Simulation summary

1. a free-standing (101) film of 6 cation layers cut from tetragonal (P42/nmc) ZrO2, indexed on a 3.6 × 3.6 × 5.2 Å cell, with 2 H2O taken up on each face, doped with 1 Ti for Zr per 45 Å² cell, dopants in the outermost cation layer: r2SCAN+rVV10 (remark: this method missed its lab check) segregation energy from the film's middle (negative if favorable) -0.458 eV per Ti